When beta-manganese monoboride is calculated with r²SCAN, the interband ε2 (3 eV) is 13 and the interband ε2 (5 eV) is 11.
We ran r²SCAN on rhombohedral PdPt$_{2}$Cu$_{6}$ (R$\bar{3}$m) and found that its interband ε2 (0.5 eV) is 30, its interband ε2 (0.75 eV) is 47, its interband ε2 (1 eV) is 40, its interband ε2 (1.25 eV) is 33, its interband ε2 (1.5 eV) is 28 and its interband ε2 (2 eV) is 21.
We ran r²SCAN on BaAgSi2 (Cmcm) and found that its interband ε2 (0.5 eV) is 35, its interband ε2 (0.75 eV) is 28, its interband ε2 (1 eV) is 17, its interband ε2 (1.25 eV) is 16, its interband ε2 (1.5 eV) is 15 and its interband ε2 (2 eV) is 12.
We ran r²SCAN on cubic CrMnRuSi (F$\bar{4}$3m) and found that its interband ε2 (3 eV) is 18 and its interband ε2 (5 eV) is 10.